Calculated properties

Pt2Sb3 [R-3], (11-23) surface; r2SCAN (remark: perhaps lowered by a distortion); surface energy γ: 0.72 J m-2